Computed values

Within MACE-MPA-0 (machine-learned potential), hexagonal NbZrN₂ [P6̄m2] is found to have an atomic volume of 11.4 Å3/atom.
the (0 0 1) orthorhombic ZrHf₂C₃ surface [Immm] (19.8-Å-thick slab) was studied in optB88-vdW, where its density of states N(E) averaged over approximately E_F ± 0.2 eV equals 0.275 states/eV per atom.
Within HSE03, the (112̄0) rhombohedral AlGaIn₃P₅ surface [R3m] (8.1-Å-thick slab) is found to have a theoretical min. direct gap of 2.166 eV.
An Ag atom occupying a Zn lattice site (Ag(Zn)) in rhombohedral GaZnYO₄ [R3m] (substitution level 1/4) was studied in DFT-PBEsol, where its net μ_spin per cell equals 1 μB and its maximum local spin moment equals 0.386 μB.
A film, in (110) orientation, of HfC (ca. 14 Å thick, outermost hafnium exchanged for tantalum) was studied in DFT-r2SCAN, where its work function equals 4.36 eV.
Within DFT-PBE, a film, in (010) orientation, of FeCo (approximately 10 Å thick, {110} in cubic notation, with manganese replacing the outermost iron) is found to have a magnetic moment of 2.36 μB per atom.
Within DFT-r2SCAN, spinel Ga₂CdO₄ [Fd3̄m] is found to have an a-axis length of 8.614 angstrom. As measured, it has a = 8.57 Å (spinel).
Within HSEsol, a (11-20) film of Ga2PSb (about 8 Å thick, with Bi for the outermost Sb) is found to have an electron affinity (EA) of 3.52 eV.
Within PW91, the (1 0 0) tetragonal HfO₂ surface [P4₂/nmc] (19.5-Å-thick slab) is found to have an electron affinity (EA) of 1.81 eV. As measured, HfO2 (phase not stated) has an electron affinity of 2.5 eV.
Within DFT-PBE, the (11-20) surface of BeZnO2 [P3m1] (4.5 Å film) is found to have an E_surf of 0.69 J m⁻².
Within HSE06@PBE, a two-dimensional crystal of 1T-HfS₂ (1-layer) is found to have a theoretical min. direct gap of 3.162 eV.
the (0 0 1) cubic SnSe₂ surface [Fd3̄m] (8.3-Å-thick slab) was studied in HSE06@PBE, where its theoretical band gap equals 1.02 eV. Experiment gives bulk SnSe2 (trigonal, P-3m1) a band gap of 0.97 eV.
Within DFT-r2SCAN, the (112̄0) rhombohedral TiWC₂ surface [R3̄m] (4.6-Å-thick slab) (remark: doubtful: it includes the strain energy of another functional's geometry) is found to have an E_surf of 3.34 J m⁻².
orthorhombic Al₁₂Ni₂Rh₆RuIr₃ [Fmm2] was studied in DFT-PBE, where its density of states N(E) averaged over approximately E_F ± 0.4 eV equals 0.334 states/eV per atom and its mixing enthalpy with respect to Pmmm Ru₂Rh₃NiAl₆ and Pmmm Ir₂Rh₃NiAl₆ equals -8.610 meV/atom.
Within PET-OMat-S (machine-learned potential), trigonal Ta₂HfC₃ [P3̄m1] is found to have an atomic volume of 11.6 Å3/atom.
Within DFT-PBEsol, a Br atom occupying a Se lattice site (Br(Se)) in a sheet of TiSSe (x_Br = 14.3%) is found to have a vertical distance between the top and bottom atoms of 3.006 angstrom, an average distance from the dopant site to its 3 nearest neighbors of 2.676 angstrom and a relative change in area per atom of 0.945 %.
A two-dimensional crystal of monoclinic TiHf₂Se₆ [C2/m] (2 ML) was studied in DFT (LDA) (remark: doubtful), where its density of states N(E) averaged over approximately E_F ± 0.2 eV equals 0.156 states/eV per atom.
A neutral missing Al atom (V(Al)) (site 4 of 6) in trigonal Al₃AsSb₂ [P3m1] (relative to the pure elements, supercell of 36 atoms) was studied in DFT-PBE (remark: doubtful: it includes the strain energy of another functional's geometry), where its defect formation enthalpy ΔH_f equals 1.92 eV.
The (110) surface of zinc-blende GaP [F-43m] (15.4 Å film) was studied in DFT-HSE06, where its theoretical band gap equals 1.75 eV. Measurements on bulk GaP (zincblende, F-43m) find a band gap of 2.3 eV (300 K).
A neutral Se vacancy in a sheet of BiSbSeTe2 (35-atom cell) was studied in DFT-PBE, where its IP equals 4.61 eV.
Within PBE+D3(BJ), a P atom occupying a Se lattice site (P(Se)) (site 1 of 4) in trigonal ordered In₀.₇₅Ga₀.₂₅Se [P3m1] (substitution level 1/16) is found to have an a-axis length of 3.988 angstrom, a unit-cell parameter c of 16.13 angstrom, an average distance from the dopant site to its 3 nearest neighbors of 2.505 angstrom and a lattice volume change on a per-atom basis of -1.087 %.
A neutral Mg vacancy (site 1 of 3) in Mg3CdZn2O6 [P3m1] (36-atom cell) was studied in DFT-PBE, where its average outward movement of the atoms coordinating the defect site equals 0.284 angstrom and its maximum atomic displacement in the host lattice equals 0.360 angstrom.
Within SCAN, the (1 0 0) orthorhombic Li₂NaRbO₂ surface [Pmn2₁] (3.4-Å-thick slab) (remark: doubtful: it includes the strain energy of another functional's geometry) is found to have an E_surf of 0.51 J m⁻².
A sheet of MgCd2Cl6 [P-31m] (3 layers) was studied in PBE+D3(BJ), where its cleavage energy equals 0.20 J m⁻².
Within DFT-r2SCAN, tetragonal PdCs₂Cl₄ [P4/mmm] is found to have a theoretical widest gap in the density of states around E_F of 2.072 eV and a theoretical electronic gap between occupied and empty levels of 2.072 eV.
Within DFT-PBEsol, triclinic Zn₂Ag₄Si₂S₇O [P1] is found to have an atomic volume of 19.6 Å3/atom.
Within DFT (LDA), monoclinic SnPb₄MgSe₄S₂ [P2/m] (remark: doubtful: the cell and its end members may not have kept one structure) is found to have a mixing enthalpy with respect to P2/m MgPb₄SnS₆ and P2/m MgPb₄SnSe₆ of 11.06 meV/atom.
Within DFT-HSE06, orthorhombic Ni₂Rb₃KO₄ [Amm2] is found to have a theoretical band gap of 3.82 eV.
Within DFT-PBEsol, a C atom occupying a N lattice site (C(N)) in tetragonal Cu₂NF [P4̄m2] (substitution level 1/8) is found to have a density of states N(E) averaged over approximately E_F ± 0.4 eV of 0.339 states/eV per atom.
hexagonal TiRbPBr₂ [P6̄m2] was studied in DFT-PBEsol, where its C33 equals 83.80 GPa, its C44 equals 21.06 GPa and its Poisson's ratio (Hill) equals 0.400.
the (0 1 0) orthorhombic GeSc₂Se₂Te₂ surface [Imm2] (8.7-Å-thick slab) was studied in DFT-HSE06, where its electron affinity (EA) equals 3.82 eV.
Within DFT-PBEsol, cubic Pb₃SnSe₄ [Pm3̄m] is found to have an atomic volume of 27.9 Å3/atom.